1. Ba2SrO3 (space group Immm), F on O's site, site 4j at 0.5 0 0.15: r²SCAN with HSE06 band edges (remark: further charges may be stable) ε(+/0) − E_v 3.54 eV, E_c − ε(+/0) 0.00 eV
2. HfZrO4 (space group Pc, monoclinic), (Si_Hf + Ta_Hf) complex, ordered mixed crystal: r²SCAN (remark: some electrons of Si_Hf–Ta_Hf(-2) may be the host's own) ε(-/2-) − E_v 4.36 eV
3. farringtonite (Mg3(PO4)2), (001) face, half a layer of Mg termination above O, from the bulk band edges: r²SCAN electron affinity 0.98 eV
4. Mg(ClO4)2(011) (space group P21/c, monoclinic), O termination above half a layer of O, Cl and 2 O, from the bulk band edges: r²SCAN electron affinity 3.10 eV
5. La4V5Si4O22(010) (space group C2/m, monoclinic), half a layer of V2O12 termination above La4V3Si4O10: r²SCAN average surface stress (f_xx + f_yy)/2 (positive in tension) 0.4 N/m
6. VSiO(PO4)2(100) (space group P4/ncc, tetragonal), half a layer of O termination above P, half a layer of O, O, O, VSiO, O, O, 2 O, P, P, 2 O and O, from the bulk band edges: HSE06 E_vac − E_VBM 10.06 eV
7. BiInS2 (space group P3m1, trigonal): r²SCAN+rVV10 monolayer thickness between outermost atomic centers 5.04 Å, single-layer strain on separation from the parent crystal -0.2 %, interlayer spacing in the crystal 8.61 Å, minimum interlayer atom–atom distance 3.54 Å
8. wolframite-type InVO4(11-1) (space group P2/c, monoclinic), 2 O termination above O, from the bulk band edges: r²SCAN electron affinity 5.54 eV
9. Ag2HgSiS4(010) (space group Pmn21, orthorhombic), Ag2S2 termination above SiS: r²SCAN outward relaxation of surface S atoms relative to the slab center 0.15 Å, outward relaxation of surface Ag atoms relative to the slab center -0.57 Å
10. BaZn2(PO4)2 (space group P21/c, monoclinic), N_O, 4e site (0.23, 0.08, 0.8): r²SCAN with HSE06 band edges unpaired electron number in the q = +1 state 2, unpaired electron number in the q = 0 state 1, unpaired electron number in the q = -1 state 0.00
11. SrAlSi(10-10) (space group P-6m2, hexagonal), half a layer of Sr termination above Si: r²SCAN vacuum work function 2.67 eV
12. 4H-SiC (space group P63mc), interstitial K: r²SCAN with HSE06 band edges (remark: further charges may be stable) unpaired electron number in the q = +1 state 0.00, unpaired electron number in the q = 0 state 1
13. Ba3SrS4(001) (space group P4/mmm, tetragonal), BaS termination above SrS, from the bulk band edges: HSE06 electron affinity 1.59 eV
14. Na2ZrGe2O7(001) (space group P-1, triclinic), NaO termination above GeO2: r²SCAN outward relaxation of surface O atoms relative to the slab center -0.01 Å, outward relaxation of surface Na atoms relative to the slab center -0.19 Å
15. Mg2Cd3TeS4(1110) (space group I-4m2, tetragonal), CdS termination above Mg: r²SCAN+rVV10 outward relaxation of surface Cd atoms relative to the slab center -0.50 Å, outward relaxation of surface S atoms relative to the slab center 0.02 Å
16. Ti4O5 (space group I4/m, tetragonal): r²SCAN distance between the nearest titanium and oxygen atoms 2.00 Å